Compound & Space group & System & Functional & Remark & Electron affinity (EA) [eV] \\
\hline
KPdH & Cmcm & (100) surface, 8.2 Å film & vdW-DF2 & - & 3.3 \\
BeS$_2$Zn & Pmc2$_1$ & (010) slab, t$_{film}$ = 6.3 Å & r2SCAN meta-GGA & - & 2.6 \\
AgIn$_2$SbTe$_2$ & Cmc2$_1$ & (100) slab, t$_{film}$ = 13.7 Å & HISS & - & 3.9 \\
Pb$_5$S$_4$Se$_2$Sn & P-3m1 & (10-10) slab, t$_{film}$ = 10.9 Å & WC & - & 3.9 \\
S$_4$SnTe & Pmn2$_1$ & 2D sheet, 2-layer slab & TPSS & - & 5.1 \\
INpO & P4/nmm & 2D sheet, 3-layer slab & LDA+U & - & 3.6 \\
Zr2TiS3Se3 & Cm & sheet, 1 layer & DFT-LDA & - & 5.6 \\
Bi2Se2Te & - & sheet & DFT (PBEsol) & doubtful & 4.6 \\
GeSi$_4$ & I4$_1$/amd & (101) slab, 11.5 Å thick hydrogen-passivated film & MS-B86bl & - & 3.4 \\
K2NaNbSe4 & I-42m & (100) surface, 8.0 Å film & HISS & doubtful: the cells may differ in a second way, such as a distortion that only some of them made, so their differences needn't come from the stated change & 3.6 \\
Ga$_3$In$_2$P$_2$Sb$_3$ & Cm & (010) slab, t$_{film}$ = 6.4 Å & DFT (PBEsol) & - & 4.7 \\
GeSi$_2$ & I4$_1$/amd & (110) slab, 9.6 Å thick hydrogen-passivated film & WC & - & 3.7 \\
BiCa$_2$LaO$_6$ & R-3 & (11-20) slab, t$_{film}$ = 6.0 Å & r²SCAN+D3(BJ)-ATM & - & 4.0 \\
Mg$_2$N$_3$Ta & C2/m & (010) slab, t$_{film}$ = 13.9 Å & DFT-LDA & - & 4.4 \\
AsIn$_2$Sb & I-42d & (110) slab, t$_{film}$ = 11.2 Å & r2SCAN meta-GGA & - & 4.0 \\
AsLa$_2$Sb & P6$_3$/mmc & (11-20) slab, t$_{film}$ = 4.4 Å & HSE06 hybrid DFT & - & 2.8 \\
ZrSn3S7Se & Pm & sheet, 1 layer & HISS & - & 5.6 \\
InSiTe$_3$ & P-31m & 2D sheet, 2-layer slab & r²SCAN+D4 & - & 4.5 \\
MnO$_6$Pd$_2$ & P-31m & 2D sheet, 2-layer slab & DFT-LDA & - & 6.9 \\
RbS$_2$Sc & R-3m & (11-20) slab, t$_{film}$ = 9.5 Å & HISS & - & 1.9 \\
trirutile-type F$_6$GeLi$_2$ & - & (100) slab, t$_{film}$ = 9.2 Å & r2SCAN meta-GGA & - & 4.3 \\
O$_2$SnZn & Pm & (010) slab, t$_{film}$ = 15.3 Å & r2SCAN meta-GGA & - & 3.2 \\
GaO$_4$Ta & Pnc2 & (010) slab, t$_{film}$ = 11.6 Å & DFT (PBEsol) & - & 4.7 \\
MgCdSSe & Pm & (010) surface, 6.2 Å film & DFT (PBEsol) & - & 3.8 \\